Compound & Symmetry & Case & Method & Remark & Uniaxial-strain ideal strength σ$_{ideal}$ at the first Cauchy stress maximum [GPa] & ε$_{eng}$ at peak tensile stress [%] \\
\hline
TaAl$_{3}$ & I4/mmm & D0₂₂, uniaxial deformation normal to (001) with the transverse lattice clamped & RPBE & not checked against measurements; in r2SCAN an instability sets in before the peak & 27.7 & 24 \\